Relaxed structures from a DFT study of Co on Ga's site at the threading screw (c-type) dislocation in GaN (P63mc)

They can include metastable forms and reference structures, such as a clean host or a free molecule. Learned potentials proposed many of the starting structures, and made any amorphous part.

The defect in the dipole's cell (CoGa335N336, charge -1, net moment 1 μB), relaxed in r2SCAN:
672
Lattice="17.5781 -19.2567 2.5678 20.6375 19.2567 -2.5087 0 0 10.3674" pbc="T T T"
N 15.381 13.289 -1.387
N 16.969 10.529 -1.337
N 23.313 10.561 -1.302
N 24.891 13.33 -1.288
N 20.138 10.551 -1.24
N 18.54 13.314 -1.183
N 21.716 13.325 -1.155
N 23.283 16.095 -0.984
Ga 13.753 8.696 -0.918
Ga 26.524 8.725 -0.889
N 20.104 16.087 -0.937
Ga 15.347 11.449 -0.798
Ga 15.351 5.947 -0.66
Ga 24.94 5.971 -0.684
Ga 16.945 8.7 -0.683
Ga 23.335 8.722 -0.668
Ga 24.923 11.476 -0.73
Ga 20.14 8.715 -0.598
Ga 18.533 11.461 -0.616
Ga 21.729 11.47 -0.594
Ga 16.923 14.213 -0.567
Ga 18.551 5.959 -0.512
Ga 21.747 5.97 -0.517
Ga 20.117 14.215 -0.453
Ga 23.313 14.223 -0.505
Ga 23.357 3.227 -0.357
Ga 16.965 3.21 -0.331
Ga 20.164 3.218 -0.285
N 4.242 3.237 -0.245
Ga 18.498 16.96 -0.229
Ga 21.69 16.966 -0.217
Ga 12.2 0.462 0.019
Ga 15.395 0.467 -0.011
Ga 18.59 0.468 -0.003
Ga 21.784 0.476 -0.002
N 32.81 3.245 0.023
N 7.49 3.226 0.061
N 9.261 0.387 0.236
Ga 2.622 2.287 0.239
Ga 23.407 -2.265 0.365
Ga 5.821 2.285 0.357
Ga 34.438 2.271 0.404
N 28.252 -3.207 0.474
Ga 13.829 -2.281 0.481
N 9.051 5.944 0.502
N 31.23 5.981 0.481
Ga 26.602 -2.246 0.593
N 29.571 3.248 0.649
Ga 31.245 2.285 0.695
N 10.62 8.697 0.693
N 29.655 8.74 0.737
Ga 24.994 -5.015 0.768
N 8.946 -3.142 0.778
N 10.738 3.21 0.808
N 7.427 -5.922 0.921
Ga 12.244 -5.02 0.909
Ga 10.634 -2.242 0.938
Ga 9.048 2.384 0.873
Ga 7.391 5.029 0.874
Ga 32.87 5.03 0.861
N 28.062 5.98 0.927
N 12.223 5.939 0.971
N 13.795 8.692 1.038
Ga 10.649 -7.767 1.143
Ga 26.57 -7.787 1.074
N 31.405 -3.203 1.147
Ga 8.986 7.776 1.148
N 26.484 8.738 1.067
Ga 28.159 -5.007 1.177
N 15.392 11.437 1.156
N 24.896 11.5 1.225
N 5.807 -3.162 1.319
N 26.502 3.176 1.32
Ga 29.708 5.036 1.321
N 15.377 5.916 1.297
N 24.909 5.956 1.272
N 16.968 8.684 1.271
N 23.316 8.722 1.286
N 18.552 11.466 1.339
Ga 29.741 -7.793 1.44
Ga 9.06 -4.982 1.364
Ga 29.786 -2.109 1.392
N 13.805 3.134 1.436
Ga 10.584 5.022 1.39
N 18.559 5.93 1.443
N 21.737 5.946 1.438
N 20.141 8.706 1.356
N 21.724 11.482 1.359
N 16.971 14.229 1.388
Ga 7.476 -7.769 1.499
N 34.511 -3.167 1.531
Ga 12.165 7.784 1.535
Ga 28.113 7.808 1.545
N 20.132 14.239 1.501
N 23.303 14.255 1.45
N 16.98 3.163 1.627
N 23.346 3.18 1.6
Ga 13.756 10.535 1.645
Ga 31.324 -5.04 1.686
N 7.159 -0.369 1.667
N 28.285 0.367 1.676
N 20.165 3.176 1.671
Ga 26.52 10.568 1.717
N 18.537 16.997 1.726
N 21.703 17.003 1.738
Ga 5.871 -5.03 1.787
N 4.155 -0.389 1.812
Ga 28.136 2.292 1.811
Ga 26.537 5.05 1.804
Ga 15.349 7.781 1.838
Ga 24.933 7.808 1.844
Ga 15.362 13.258 1.845
Ga 7.39 -2.251 1.892
N 1.01 -0.407 1.863
N 32.862 -0.373 1.905
N 36.049 -0.406 1.936
N 15.421 0.393 1.945
N 25.003 0.407 1.918
Ga 13.755 5.026 1.866
Ga 16.949 10.527 1.894
Ga 23.331 10.56 1.927
Ga 24.922 13.32 1.939
N 12.254 0.289 1.975
N 18.601 0.416 1.954
N 21.793 0.421 1.956
Ga 18.548 7.789 1.996
Ga 21.741 7.803 1.998
Ga 20.137 10.548 1.989
Ga 18.532 13.291 2.047
N 29.538 -0.258 2.134
Ga 12.233 2.219 2.053
Ga 16.956 5.039 2.094
Ga 23.348 5.054 2.074
Ga 21.725 13.304 2.073
Ga 4.239 -2.279 2.193
Ga 32.882 -2.296 2.164
N 2.612 2.351 2.195
Ga 20.154 5.048 2.156
Ga 23.31 16.059 2.242
N 15.388 -16.027 2.32
N 18.601 -16.024 2.259
N 17.022 -2.336 2.274
N 20.216 -2.327 2.252
N 23.423 -2.327 2.324
Ga 8.803 0.344 2.312
Ga 15.388 2.287 2.314
Ga 24.958 2.305 2.258
N 5.8 2.379 2.307
Ga 20.112 16.045 2.29
N 13.84 -2.36 2.433
Ga 18.576 2.298 2.39
Ga 21.768 2.304 2.382
N 34.433 2.345 2.364
N 16.998 -13.288 2.509
N 20.208 -13.286 2.514
N 18.617 -5.07 2.48
N 21.816 -5.064 2.524
N 18.607 -10.548 2.608
N 17.012 -7.81 2.63
N 20.214 -7.807 2.614
N 15.421 -5.077 2.583
N 26.658 -2.34 2.569
Ga 2.588 0.461 2.596
Ga 5.709 0.473 2.589
N 13.791 -13.279 2.661
N 23.422 -13.293 2.693
N 15.404 -10.547 2.687
N 21.814 -10.548 2.683
N 23.415 -7.804 2.749
N 25.016 -5.054 2.724
Ga 17.016 -0.452 2.695
Ga 20.201 -0.446 2.691
Ga 23.399 -0.435 2.705
Ga 26.612 -0.425 2.712
Ga 34.456 0.439 2.712
Ga 37.636 0.452 2.678
Ga 31.333 0.558 2.698
N 31.22 2.452 2.679
Ga 17.001 -16.974 2.813
N 13.814 -7.811 2.797
Ga 13.851 -0.458 2.751
N 8.962 2.27 2.83
N 7.42 5.057 2.828
N 32.848 5.089 2.818
N 25.015 -10.557 2.914
N 12.201 -10.529 2.914
N 12.233 -5.087 2.861
N 10.679 -2.419 2.899
N 26.603 -7.805 3.03
Ga 18.625 -3.199 2.972
Ga 21.816 -3.189 3.002
Ga 4.195 3.21 2.981
Ga 15.41 -14.226 3.134
Ga 18.601 -14.223 3.066
N 10.609 -7.765 3.1
N 28.209 -5.074 3.133
Ga 15.449 -3.207 3.065
Ga 10.717 -0.533 3.107
N 9.032 7.762 3.106
Ga 21.789 -14.222 3.15
Ga 17.014 -11.471 3.241
Ga 20.2 -11.466 3.241
Ga 17.032 -5.958 3.202
Ga 20.215 -5.95 3.176
Ga 25.021 -3.165 3.167
Ga 15.431 -8.717 3.343
Ga 18.615 -8.712 3.256
Ga 21.8 -8.707 3.319
Ga 23.4 -5.941 3.3
N 9.008 -4.988 3.326
Ga 7.374 3.177 3.274
Ga 32.867 3.208 3.252
N 29.633 5.046 3.282
Ga 13.827 -11.465 3.392
Ga 23.384 -11.47 3.402
N 29.788 -7.807 3.398
Ga 13.855 -5.97 3.384
Ga 12.303 -3.237 3.364
N 29.96 -2.471 3.424
N 10.628 4.969 3.352
Ga 24.978 -8.713 3.533
N 7.431 -7.749 3.457
N 12.206 7.748 3.493
N 28.067 7.802 3.503
Ga 12.239 -8.7 3.573
Ga 26.566 -5.951 3.595
N 31.416 -5.094 3.637
N 13.791 10.525 3.601
Ga 10.65 -11.46 3.685
Ga 10.654 -5.93 3.728
N 5.84 -4.978 3.746
Ga 28.232 -3.226 3.655
Ga 8.979 5.923 3.726
Ga 31.288 5.95 3.707
N 26.485 10.569 3.673
N 27.968 2.255 3.772
N 13.799 4.984 3.824
N 26.466 5.042 3.762
N 15.379 7.761 3.794
N 24.897 7.804 3.8
N 16.965 10.534 3.847
N 15.375 13.3 3.796
Ga 9.062 -8.691 3.903
Ga 28.152 -8.716 3.864
N 7.424 -2.171 3.851
Ga 29.644 3.207 3.875
N 18.556 7.778 3.949
Ga 10.574 8.698 3.92
N 20.136 10.554 3.944
N 23.31 10.564 3.882
N 24.889 13.332 3.896
Ga 29.749 -5.971 4.03
Ga 9.076 -3.163 3.982
N 12.244 2.177 3.998
Ga 10.567 3.137 4.001
N 16.972 5.01 4.048
N 23.311 5.038 4.028
N 21.727 7.795 3.952
Ga 29.701 8.723 3.964
N 18.535 13.319 4.002
N 21.713 13.327 4.029
Ga 7.474 -5.927 4.148
N 32.979 -2.261 4.115
N 4.246 -2.232 4.149
N 20.145 5.026 4.11
Ga 29.719 -0.728 4.15
N 24.881 2.277 4.212
Ga 12.157 5.931 4.197
Ga 28.11 5.972 4.156
N 20.099 16.09 4.247
N 23.281 16.096 4.2
N 15.388 2.247 4.268
N 18.565 2.264 4.344
N 21.735 2.273 4.336
Ga 13.752 8.699 4.266
Ga 26.522 8.729 4.296
Ga 31.373 -3.298 4.396
Ga 15.343 11.457 4.386
Ga 5.888 -3.174 4.544
N 2.633 0.5 4.55
N 5.841 0.533 4.522
Ga 15.349 5.949 4.523
Ga 24.929 5.983 4.501
Ga 16.943 8.704 4.5
Ga 23.331 8.727 4.516
Ga 24.922 11.478 4.454
N 16.983 -0.49 4.65
N 20.164 -0.483 4.645
N 37.657 0.491 4.634
Ga 26.518 3.246 4.55
Ga 20.136 8.718 4.586
Ga 18.53 11.465 4.569
Ga 21.726 11.472 4.59
Ga 16.917 14.22 4.62
N 13.779 -0.506 4.708
N 23.318 -0.482 4.659
N 26.396 -0.491 4.669
N 31.295 0.426 4.659
N 34.477 0.483 4.667
Ga 13.748 3.199 4.658
Ga 18.547 5.962 4.672
Ga 21.74 5.976 4.667
Ga 20.114 14.218 4.731
Ga 23.312 14.224 4.679
N 16.997 -16.916 4.771
Ga 34.504 -3.223 4.759
Ga 23.337 3.238 4.826
N 18.603 -3.226 4.927
Ga 7.5 -0.403 4.906
Ga 27.998 0.505 4.913
N 4.242 3.237 4.938
Ga 16.961 3.212 4.853
Ga 20.154 3.222 4.898
N 18.6 -14.176 5.02
N 15.396 -3.229 5.021
N 21.807 -3.225 4.958
Ga 4.247 -0.449 5.045
Ga 18.49 16.963 4.958
Ga 21.686 16.967 4.968
N 15.401 -14.179 5.09
N 21.798 -14.169 5.104
N 20.214 -5.965 5.131
N 25.013 -3.225 5.125
Ga 1.04 -0.46 5.092
Ga 32.864 -0.498 5.109
N 10.463 -0.404 5.089
N 17.005 -11.442 5.195
N 20.207 -11.44 5.195
N 18.61 -8.703 5.209
N 17.007 -5.965 5.156
Ga 36.065 -0.474 5.166
Ga 12.198 0.462 5.204
Ga 15.39 0.467 5.173
Ga 18.577 0.469 5.182
Ga 21.749 0.479 5.184
Ga 24.889 0.506 5.154
N 7.491 3.226 5.245
N 32.807 3.211 5.21
N 13.804 -11.437 5.348
N 15.405 -8.701 5.298
N 21.815 -8.707 5.274
N 13.797 -5.959 5.341
N 23.42 -5.968 5.257
N 12.168 -3.202 5.328
N 23.409 -11.453 5.356
N 9.26 0.387 5.42
Ga 2.624 2.287 5.423
Ga 15.404 -16.061 5.544
Ga 18.591 -16.052 5.487
N 12.199 -8.695 5.529
N 25.015 -8.724 5.489
Ga 17.013 -2.283 5.503
Ga 20.202 -2.279 5.479
Ga 23.39 -2.267 5.548
Ga 5.822 2.285 5.541
N 10.607 -11.454 5.642
N 26.617 -5.968 5.553
N 28.244 -3.188 5.621
Ga 34.449 2.258 5.587
Ga 17.006 -13.303 5.738
Ga 20.19 -13.297 5.743
N 10.59 -5.929 5.688
Ga 18.615 -5.034 5.71
Ga 13.828 -2.281 5.665
N 9.051 5.944 5.686
N 31.232 5.969 5.664
Ga 18.606 -10.545 5.838
N 28.199 -8.734 5.822
Ga 20.207 -7.787 5.843
Ga 15.429 -5.036 5.813
Ga 21.803 -5.029 5.753
Ga 26.571 -2.252 5.762
Ga 31.257 2.2 5.847
N 29.593 3.199 5.828
Ga 13.829 -13.297 5.89
Ga 23.374 -13.304 5.919
Ga 15.423 -10.544 5.918
Ga 21.793 -10.544 5.912
N 9.019 -8.693 5.86
Ga 17.02 -7.789 5.86
N 10.62 8.697 5.877
N 29.657 8.734 5.921
Ga 13.833 -7.788 6.027
Ga 23.393 -7.787 5.978
N 29.79 -5.96 5.985
Ga 24.984 -5.019 5.952
N 8.945 -3.142 5.962
N 10.738 3.21 5.992
Ga 32.866 5.01 6.045
Ga 24.979 -10.556 6.141
Ga 12.237 -10.541 6.141
N 7.426 -5.921 6.105
Ga 12.243 -5.02 6.093
Ga 10.633 -2.242 6.123
Ga 9.048 2.384 6.057
Ga 7.391 5.029 6.058
N 28.07 5.964 6.111
N 12.223 5.94 6.154
N 13.794 8.694 6.221
Ga 10.649 -7.767 6.327
Ga 26.569 -7.785 6.256
N 31.365 -3.163 6.332
Ga 8.986 7.776 6.331
N 26.487 8.733 6.251
N 15.39 11.442 6.339
Ga 28.148 -4.995 6.354
N 24.897 11.498 6.409
Ga 9.06 -4.981 6.548
N 5.806 -3.161 6.503
N 26.502 3.175 6.51
Ga 29.717 5.009 6.495
N 15.376 5.918 6.481
N 24.91 5.955 6.457
N 16.967 8.686 6.455
N 20.14 8.708 6.54
N 23.316 8.722 6.47
N 18.55 11.47 6.523
N 21.723 11.483 6.544
Ga 29.739 -7.787 6.627
N 13.804 3.134 6.62
Ga 10.584 5.022 6.574
N 18.558 5.931 6.627
N 21.737 5.947 6.622
N 16.964 14.239 6.574
N 23.302 14.255 6.634
Ga 7.475 -7.768 6.683
N 34.497 -3.159 6.718
Ga 29.7 -2.19 6.728
Ga 12.165 7.785 6.718
Ga 28.117 7.798 6.728
N 20.129 14.242 6.685
N 16.979 3.163 6.81
N 23.342 3.181 6.784
Ga 13.754 10.538 6.828
Ga 31.318 -5.023 6.866
N 7.157 -0.369 6.851
N 28.192 0.358 6.887
N 20.163 3.177 6.855
Ga 26.521 10.565 6.9
N 18.527 17.002 6.911
N 21.699 17.004 6.922
Ga 5.87 -5.029 6.971
N 1.005 -0.406 7.048
N 4.154 -0.389 6.996
Ga 28.139 2.291 7.009
Ga 13.755 5.026 7.05
Ga 26.538 5.049 6.992
Ga 15.349 7.782 7.022
Ga 24.934 7.807 7.029
Ga 15.356 13.264 7.028
Ga 7.389 -2.251 7.076
N 36.036 -0.404 7.125
N 32.815 -0.348 7.087
N 15.419 0.394 7.13
N 18.596 0.417 7.138
N 21.783 0.422 7.142
N 24.98 0.409 7.117
Ga 16.947 10.529 7.077
Ga 23.331 10.56 7.111
Ga 24.922 13.32 7.123
N 12.253 0.289 7.159
Ga 12.233 2.219 7.237
Ga 18.547 7.79 7.179
Ga 21.741 7.803 7.182
Ga 20.135 10.55 7.173
Ga 18.527 13.297 7.23
Ga 32.865 -2.272 7.347
N 29.444 -0.298 7.264
Ga 16.956 5.04 7.278
Ga 20.154 5.048 7.341
Ga 23.347 5.055 7.259
Ga 21.723 13.306 7.257
N 18.603 -16.024 7.443
Ga 4.237 -2.279 7.377
N 20.211 -2.327 7.436
Ga 24.956 2.307 7.446
N 2.612 2.351 7.379
Ga 23.308 16.06 7.426
N 15.39 -16.029 7.502
N 17.019 -2.336 7.458
N 23.409 -2.327 7.507
Ga 8.802 0.343 7.496
Ga 15.388 2.287 7.498
N 34.437 2.346 7.546
N 5.8 2.379 7.491
Ga 20.105 16.049 7.474
N 13.838 -2.36 7.617
Ga 18.575 2.298 7.574
Ga 21.766 2.305 7.567
N 16.997 -13.29 7.693
N 20.208 -13.287 7.698
N 18.614 -5.071 7.664
N 21.811 -5.066 7.708
N 26.629 -2.349 7.738
N 13.787 -13.29 7.847
N 18.606 -10.549 7.792
N 17.011 -7.812 7.814
N 20.212 -7.808 7.797
N 15.42 -5.078 7.767
Ga 2.585 0.461 7.78
Ga 5.708 0.473 7.773
N 31.228 2.39 7.846
N 23.422 -13.295 7.876
N 15.401 -10.551 7.872
N 21.813 -10.55 7.867
N 23.412 -7.806 7.933
N 25.005 -5.059 7.908
Ga 13.85 -0.458 7.935
Ga 17.014 -0.452 7.879
Ga 20.197 -0.446 7.877
Ga 23.39 -0.436 7.895
Ga 26.598 -0.437 7.905
Ga 34.425 0.442 7.891
Ga 31.203 0.497 7.933
Ga 37.627 0.452 7.863
Ga 17.004 -16.976 7.997
N 13.812 -7.813 7.981
N 12.232 -5.088 8.045
N 8.962 2.269 8.014
N 7.42 5.057 8.011
N 32.844 5.074 7.999
N 25.014 -10.559 8.097
N 12.199 -10.534 8.097
N 10.678 -2.42 8.083
Ga 18.601 -14.223 8.25
N 26.598 -7.813 8.212
Ga 15.448 -3.208 8.248
Ga 18.622 -3.2 8.156
Ga 21.809 -3.191 8.185
Ga 4.195 3.21 8.165
Ga 15.411 -14.23 8.319
Ga 21.789 -14.223 8.334
N 10.609 -7.767 8.284
N 28.185 -5.079 8.311
Ga 25.005 -3.171 8.348
Ga 10.717 -0.533 8.29
N 9.031 7.761 8.29
Ga 17.013 -11.472 8.425
Ga 20.199 -11.467 8.425
Ga 18.614 -8.713 8.44
Ga 17.03 -5.96 8.386
Ga 20.212 -5.952 8.36
Ga 32.859 3.185 8.427
Ga 15.43 -8.72 8.527
Ga 21.798 -8.709 8.503
Ga 23.393 -5.945 8.485
N 9.008 -4.989 8.509
Ga 12.303 -3.238 8.548
Ga 7.374 3.177 8.457
N 10.629 4.968 8.536
N 29.644 5.037 8.455
Ga 13.824 -11.472 8.576
Ga 23.383 -11.471 8.586
N 7.431 -7.751 8.641
N 29.785 -7.803 8.583
Ga 13.854 -5.972 8.568
N 29.867 -2.51 8.64
Ga 24.974 -8.717 8.717
N 12.207 7.747 8.677
N 28.071 7.796 8.685
Ga 12.238 -8.703 8.756
Ga 26.556 -5.961 8.778
N 31.412 -5.085 8.812
N 13.794 10.52 8.785
Ga 10.65 -11.469 8.868
Ga 10.654 -5.931 8.912
N 5.84 -4.978 8.93
Ga 28.174 -3.235 8.881
N 26.482 5.023 8.948
Ga 8.979 5.922 8.91
Ga 31.292 5.948 8.889
N 26.487 10.565 8.856
Ga 28.151 -8.716 9.048
N 7.423 -2.171 9.035
N 28.026 2.221 8.962
N 13.801 4.983 9.008
N 15.381 7.759 8.978
N 24.902 7.795 8.984
Ga 9.062 -8.694 9.087
Ga 29.671 3.204 9.059
N 18.558 7.775 9.133
N 21.73 7.791 9.136
Ga 10.574 8.696 9.104
Ga 29.703 8.721 9.148
Ga 29.741 -5.961 9.206
Ga 9.075 -3.163 9.166
N 12.245 2.176 9.182
Ga 10.568 3.137 9.185
N 16.974 5.009 9.232
N 23.319 5.03 9.213
Ga 7.474 -5.929 9.332
N 4.245 -2.232 9.333
N 32.956 -2.233 9.298
N 20.15 5.022 9.294
Ga 28.118 5.965 9.339
Co 30.054 -0.804 9.428
N 24.909 2.27 9.396
Ga 12.158 5.929 9.381
N 15.391 2.246 9.452
N 18.572 2.263 9.529
N 21.749 2.27 9.521
Ga 31.345 -3.286 9.576
Ga 5.887 -3.174 9.727
N 2.629 0.5 9.734
N 5.84 0.533 9.706
Ga 26.557 3.216 9.731
N 16.991 -0.489 9.834
N 20.186 -0.481 9.832
N 23.376 -0.477 9.85
N 34.448 0.494 9.848
N 37.647 0.492 9.818
Ga 13.75 3.198 9.842
Ga 34.485 -3.208 9.941
N 13.783 -0.506 9.892
N 26.553 -0.472 9.863
N 16.997 -16.916 9.954
Ga 28.264 0.425 10.024
N 31.214 0.544 10.016
N 18.609 -3.224 10.111
N 21.818 -3.22 10.143
Ga 7.5 -0.403 10.089
N 18.6 -14.176 10.204
N 15.398 -3.229 10.205
Ga 4.244 -0.449 10.228
N 15.401 -14.18 10.274
N 21.798 -14.169 10.288
N 17.009 -5.965 10.34
N 20.217 -5.963 10.315
N 25.035 -3.215 10.312
Ga 1.034 -0.459 10.274
Ga 32.819 -0.461 10.305
Ga 36.045 -0.466 10.344
N 10.464 -0.404 10.272
Ga 24.983 0.494 10.322
N 17.005 -11.442 10.378
N 20.207 -11.439 10.379
N 18.611 -8.703 10.393
N 23.425 -5.964 10.442
N 23.409 -11.453 10.54
N 13.803 -11.441 10.531
N 15.405 -8.703 10.481
N 21.816 -8.706 10.458
N 13.798 -5.958 10.524
N 12.169 -3.202 10.512
Ga 15.403 -16.062 10.729
Ga 18.591 -16.052 10.671
N 12.2 -8.696 10.713
N 25.015 -8.725 10.673
N 26.621 -5.973 10.737
Ga 17.017 -2.282 10.687
Ga 20.21 -2.278 10.664
N 10.609 -11.456 10.825
Ga 17.006 -13.303 10.922
Ga 20.19 -13.297 10.927
N 10.591 -5.93 10.871
Ga 18.618 -5.033 10.894
Ga 21.808 -5.027 10.937
Ga 18.606 -10.544 11.021
N 9.02 -8.695 11.043
N 28.199 -8.737 11.006
Ga 17.02 -7.79 11.044
Ga 20.208 -7.786 11.027
Ga 15.43 -5.035 10.997
Ga 13.825 -13.304 11.071
Ga 23.374 -13.305 11.103
Ga 15.422 -10.547 11.101
Ga 21.793 -10.543 11.096
Ga 13.834 -7.788 11.21
Ga 23.395 -7.785 11.162
N 29.797 -5.97 11.164
Ga 24.979 -10.557 11.325
Ga 12.238 -10.542 11.324
